DFT results

formula	space group	functional	total magnetic moment per atom [μB/atom]
CaF₂	Fm3̄m	r2SCAN+rVV10	0.00
CdMg₂	Cmcm	r²SCAN	0.00
AgCaAs	Pnma	r²SCAN	0.00
Ba3GeO	Imma	HSE	0.00
Cd₂HgPd	I4/mmm	r²SCAN	0.00
Au₂CsPS₄	I222	r2SCAN+rVV10	0.00
Ta₂HfGaN₂	P6₃/mmc	r²SCAN	0.00
PtPdLi₂H₂	Pmmm	r²SCAN	0.00